Simulation summary

DFT (PBEsol) gives Ti2Cr2CN3 [#35] (+1% [001] uniaxial strain) a density of states within about 0.4 eV of the Fermi level of 0.541 states/eV per atom, a largest spin moment on one atom of 1.976 μB, an energy relative to the unstrained cell of 1.361 meV/atom and a uniaxial stress, positive in tension of 5.081 GPa.

MS-B86bl predicts that ordered Ta2.75Nb0.25Cr [#221] (+1% [111] uniaxial strain) has a density of states within about 0.4 eV of the Fermi level of 1.211 states/eV per atom.

AM05 predicts that W3MoGe2Si6 [#6] (+3% [010] uniaxial strain) has a density of states within about 0.4 eV of the Fermi level of 0.161 states/eV per atom.

DFT (PBEsol) predicts that ZrNbW4Cr2N4 [#107] (+2.4% [001] uniaxial strain) has a density of states within about 0.4 eV of the Fermi level of 0.366 states/eV per atom and a uniaxial stress, positive in tension of 10.28 GPa.

DFT-LDA gives Ir3Pt9Al4 [Amm2] a density of states within about 0.4 eV of the Fermi level of 0.659 states/eV per atom.

OFR2 predicts that Pd2AuTe6 [P-31m] (P-31m order with 67% unlike pairs) has a density of states within about 0.4 eV of the Fermi level of 0.513 states/eV per atom.

DFT-LDA predicts that ZrSn2Se6 [#163] has a density of states within about 0.4 eV of the Fermi level of 0.376 states/eV per atom.

r2SCAN meta-GGA predicts that In4Sn4Bi3Sb [P-43m] (remark: doubtful) has a density of states within about 0.4 eV of the Fermi level of 0.311 states/eV per atom.

AM05 gives HfNb3Pt8 [Immm] a density of states within about 0.4 eV of the Fermi level of 0.420 states/eV per atom.

HSE06 hybrid DFT gives TaIrP [Pnma] a density of states within about 0.4 eV of the Fermi level of 0.498 states/eV per atom.

HSE06 hybrid DFT predicts that Pt7Ni [Fm-3m] (no spin) has a density of states within about 0.4 eV of the Fermi level of 1.257 states/eV per atom.

rVV10 predicts that Nb2VReS8 [Imm2] has a density of states within about 0.4 eV of the Fermi level of 0.411 states/eV per atom, a shear modulus (Hill average) of 28.08 GPa, a Young's modulus (Hill average) of 71.99 GPa and a Poisson's ratio (Hill average) of 0.282.

r2SCAN meta-GGA predicts that Ta4WMo3 [Fmmm] has a density of states within about 0.4 eV of the Fermi level of 0.767 states/eV per atom and an energy relative to the Pmmm order of 0.504 meV/atom.

r²SCAN-L gives Mn2Rh5Cu [I4/mmm] (remark: not the ground state) a density of states within about 0.4 eV of the Fermi level of 1.190 states/eV per atom and a largest spin moment on one atom of 3.315 μB.

r²SCAN-L predicts that Pd5Si2 [#15] (pressure: 4 GPa) has a density of states within about 0.4 eV of the Fermi level of 0.318 states/eV per atom.

r²SCAN+rVV10 gives Sc2Ge3S3Te3 [#160] a density of states within about 0.4 eV of the Fermi level of 0.243 states/eV per atom.